First-principles data

Calculations on a Ga atom (bonded to 4 O; 2.63 Å from the defect) at an O vacancy (charge +2; the missing O was bonded to 1 In, 1 Ga and 2 Zn; nearest metals In at 2.4 Å, Zn at 2.4 Å, Ga at 2.6 Å, Zn at 3.0 Å and Zn at 3.2 Å) in a-InGaZnO4 obtained at a quenching rate of 270 K ps⁻¹ with DFT-r2SCAN (remark: such values missed their lab check; a learned potential made the glass) yield a nuclear quadrupole coupling constant C_Q of ⁷¹Ga of -20.0 MHz and a η (EFG) of 0.64.
Calculations on a Ga atom (bonded to 4 O; 3.52 Å from the defect) at an O vacancy (charge +2; the missing O was bonded to 1 In and 2 Ga; nearest metals Ga at 2.2 Å, In at 2.3 Å, Ga at 2.4 Å, Ga at 3.4 Å and Zn at 3.5 Å) in amorphous oxide with a metal composition of In:Ga:Zn = 2:3:1 with LAK on r2SCAN geometries (remark: such values missed their lab check; a learned potential made the glass) yield a nuclear quadrupole coupling constant C_Q of ⁷¹Ga of 9.3 MHz.
With LAK on r2SCAN geometries, we obtain for a Ga atom (bonded to 4 O at 1.82 to 1.92 Å) in amorphous In-Ga-Zn oxide (In:Ga:Zn = 4:1:1) (defect-free, quenched sample 3) (remark: such values missed their lab check; a learned potential made the glass) a nuclear quadrupole coupling constant C_Q of ⁷¹Ga of -13.6 MHz.
Calculations on a Ga atom (bonded to 5 O; 2.98 Å from the defect) at an O vacancy holding two H (charge 0; as two H on metals; the missing O was bonded to 3 In; nearest metals In at 2.0 Å, In at 2.2 Å, In at 2.3 Å, Ga at 3.0 Å and Zn at 3.1 Å) in amorphous oxide with a metal composition of In:Ga:Zn = 4:2:3 with HSE06 on r2SCAN geometries (remark: such values missed their lab check; a learned potential made the glass) yield a nuclear quadrupole coupling constant C_Q of ⁷¹Ga of 14.5 MHz.
With LAK on r2SCAN geometries, we obtain for a Ga atom (bonded to 4 O at 1.82 to 1.94 Å) in amorphous In-Ga-Zn oxide (In:Ga:Zn = 1:3:2) (defect-free, quenched sample 1) (remark: such values missed their lab check; a learned potential made the glass) a nuclear quadrupole coupling constant C_Q of ⁷¹Ga of -20.0 MHz.
Calculations on a Ga atom (bonded to 4 O at 1.81 to 1.88 Å) in amorphous indium gallium oxide with an atomic In:Ga ratio of 1:1 (pristine structure from quench run 2) with DFT-r2SCAN (remark: such values missed their lab check; a learned potential made the glass) yield a nuclear quadrupole coupling constant C_Q of ⁷¹Ga of 14.8 MHz and a η (EFG) of 0.46.
Calculations on a Ga atom (bonded to 4 O; 3.05 Å from the defect) at interstitial H (charge -1; as a hydroxyl; nearest metals Zn at 2.2 Å, Ga at 2.3 Å, Zn at 2.5 Å, Zn at 2.6 Å and Zn at 2.7 Å) in amorphous gallium zinc oxide with an atomic Ga:Zn ratio of 1:5 with LAK on r2SCAN geometries (remark: such values missed their lab check; a learned potential made the glass; metals trap two of the electrons, and in HSE06 such forms are almost never as stable as charge +1; includes a lasting rearrangement of the glass) yield a nuclear quadrupole coupling constant C_Q of ⁷¹Ga of 13.9 MHz.
With r2SCAN with semicore states, we obtain for a Ga atom (bonded to 4 O at 1.81 to 1.89 Å) (the higher in coupling of 2 such) in amorphous In-Ga-Zn oxide (In:Ga:Zn = 1:4:1) (defect-free, quenched sample 2) (remark: such values missed their lab check; a learned potential made the glass) a nuclear quadrupole coupling constant C_Q of ⁷¹Ga of 14.2 MHz.
Calculations on a Ga atom (bonded to 4 O; 2.61 Å from the defect) at an O vacancy (charge 0; the missing O was bonded to 2 In and 1 Ga; nearest metals In at 1.8 Å, In at 2.3 Å, Ga at 2.6 Å, Ga at 3.0 Å and Ga at 3.3 Å) in amorphous oxide with a metal composition of In:Ga:Zn = 3:2:1 with HSE06 on r2SCAN geometries (remark: such values missed their lab check; a learned potential made the glass; it may ionize in a larger cell) yield a nuclear quadrupole coupling constant C_Q of ⁷¹Ga of 24.7 MHz.
With HSE06 on r2SCAN geometries, we obtain for a Ga atom (bonded to 5 O; 3.32 Å from the defect) at an O vacancy holding one H (charge -1; as H on metal; the missing O was bonded to 3 Ga; nearest metals Ga at 1.1 Å, Ga at 1.6 Å, Ga at 2.5 Å, Ga at 3.1 Å and Ga at 3.4 Å) in Ga2O3 in the amorphous phase (remark: such values missed their lab check; a learned potential made the glass; metals trap two of the electrons, and in HSE06 such forms are almost never as stable as charge +1) a nuclear quadrupole coupling constant C_Q of ⁷¹Ga of -15.4 MHz.
Calculations on a Ga atom (bonded to 4 O; 3.31 Å from the defect) at an O vacancy (charge 0; the missing O was bonded to 1 In, 1 Ga and 1 Zn; nearest metals Ga at 1.4 Å, Zn at 1.5 Å, In at 2.8 Å, Ga at 3.3 Å and Zn at 3.5 Å) in amorphous oxide with a metal composition of In:Ga:Zn = 1:1:4 with HSE06 on r2SCAN geometries (remark: such values missed their lab check; a learned potential made the glass) yield a nuclear quadrupole coupling constant C_Q of ⁷¹Ga of -21.6 MHz.
Calculations on a Ga atom (bonded to 4 O; 3.35 Å from the defect) at an O vacancy holding one H (charge -1; as H on metal; the missing O was bonded to 3 In and 1 Ga; nearest metals Ga at 1.6 Å, In at 2.2 Å, In at 2.4 Å, In at 2.5 Å and Ga at 3.4 Å) in amorphous oxide with a metal composition of In:Ga:Zn = 2:1:2 with HSE06 on r2SCAN geometries (remark: such values missed their lab check; a learned potential made the glass; it may ionize in a larger cell; metals trap two of the electrons, and in HSE06 such forms are almost never as stable as charge +1; includes a lasting rearrangement of the glass) yield a nuclear quadrupole coupling constant C_Q of ⁷¹Ga of 22.0 MHz.
Calculations on a Ga atom (bonded to 5 O; 3.48 Å from the defect) at an O vacancy (charge +2; the missing O was bonded to 2 Ga and 1 Zn; nearest metals Ga at 2.0 Å, Zn at 2.4 Å, Ga at 2.9 Å, Ga at 3.0 Å and Ga at 3.1 Å) in amorphous gallium zinc oxide with an atomic Ga:Zn ratio of 5:1 with LAK on r2SCAN geometries (remark: such values missed their lab check; a learned potential made the glass; includes a lasting rearrangement of the glass) yield a nuclear quadrupole coupling constant C_Q of ⁷¹Ga of -8.6 MHz.
With HSE06 on r2SCAN geometries, we obtain for a Ga atom (bonded to 5 O at 1.90 to 2.01 Å) in amorphous oxide with a metal composition of In:Ga:Zn = 1:2:1 (pristine structure from quench run 1) (remark: such values missed their lab check; a learned potential made the glass) a nuclear quadrupole coupling constant C_Q of ⁷¹Ga of 14.6 MHz.
With LAK on r2SCAN geometries, we obtain for a Ga atom (bonded to 4 O; 2.86 Å from the defect) at an O vacancy (charge +2; the missing O was bonded to 1 In, 2 Ga and 1 Zn; nearest metals Zn at 2.3 Å, In at 2.6 Å, Ga at 2.8 Å, Ga at 2.9 Å and Ga at 3.1 Å) in amorphous oxide with a metal composition of In:Ga:Zn = 1:3:6 (remark: such values missed their lab check; a learned potential made the glass) a nuclear quadrupole coupling constant C_Q of ⁷¹Ga of -20.0 MHz.
With r2SCAN with semicore states, we obtain for a Ga atom (bonded to 6 O at 1.89 to 2.16 Å) in amorphous indium gallium oxide with an atomic In:Ga ratio of 1:5 (pristine structure from quench run 1) (remark: such values missed their lab check; a learned potential made the glass) a nuclear quadrupole coupling constant C_Q of ⁷¹Ga of -5.3 MHz.